At the r2SCAN+SOC level, monoclinic MoUO6 [P21/c] shows a valence spin splitting of 0.00 meV, a valence spin splitting coefficient α of 0.00 eV Å, a conduction spin splitting of 0.00 meV and a conduction spin splitting coefficient α of 0.00 eV Å.
At the r2SCAN+SOC level, Rb2CeAg2S4 [C2/m] shows a valence spin splitting of 0.00 meV, a valence spin splitting coefficient α of 0.00 eV Å, a conduction spin splitting of 0.00 meV and a conduction spin splitting coefficient α of 0.00 eV Å.
At the r2SCAN+SOC level, orthorhombic InScZnTe3 [Pnma] shows a valence spin splitting of 0.00 meV, a valence spin splitting coefficient α of 0.00 eV Å, a conduction spin splitting of 0.00 meV and a conduction spin splitting coefficient α of 0.00 eV Å.
At the r2SCAN+SOC level, Ca3BiSb [Pmmn] shows a valence spin splitting of 0.00 meV, a valence spin splitting coefficient α of 0.00 eV Å, a conduction spin splitting of 0.00 meV and a conduction spin splitting coefficient α of 0.00 eV Å.
At the r2SCAN+SOC level, monoclinic NbKO2F2 [P21/m] shows a valence spin splitting of 0.00 meV, a valence spin splitting coefficient α of 0.00 eV Å, a conduction spin splitting of 0.00 meV and a conduction spin splitting coefficient α of 0.00 eV Å.
At the r2SCAN+SOC level, tetragonal HfSrO3 [P4/mbm] shows a valence spin splitting of 0.00 meV, a valence spin splitting coefficient α of 0.00 eV Å, a conduction spin splitting of 0.00 meV and a conduction spin splitting coefficient α of 0.00 eV Å.
At the r2SCAN+SOC level, orthorhombic SnPbO4 [Cmmm] shows a valence spin splitting of 0.00 meV, a valence spin splitting coefficient α of 0.00 eV Å, a conduction spin splitting of 0.00 meV and a conduction spin splitting coefficient α of 0.00 eV Å.
According to r2SCAN+SOC, tetragonal AuPO4 [I-4] has a valence spin splitting of 150 meV, a conduction spin splitting of 16 meV and a conduction spin splitting coefficient α of 0.14 eV Å.
According to r2SCAN+SOC, C9H12F9OP [R3c] has a valence spin splitting of 0.00 meV and a conduction spin splitting of 0.00 meV.
According to r2SCAN+SOC, Sr8Bi4H2O [I4/mmm] has a valence spin splitting of 0.00 meV, a valence spin splitting coefficient α of 0.00 eV Å, a conduction spin splitting of 0.00 meV and a conduction spin splitting coefficient α of 0.00 eV Å.
At the r2SCAN+SOC level, triclinic C18H18FNO [P-1] shows a valence spin splitting of 0.00 meV, a valence spin splitting coefficient α of 0.00 eV Å, a conduction spin splitting of 0.00 meV and a conduction spin splitting coefficient α of 0.00 eV Å.
According to r2SCAN+SOC, triclinic PtC6N4H12Cl2 [P-1] has a valence spin splitting of 0.00 meV, a valence spin splitting coefficient α of 0.00 eV Å, a conduction spin splitting of 0.00 meV and a conduction spin splitting coefficient α of 0.00 eV Å.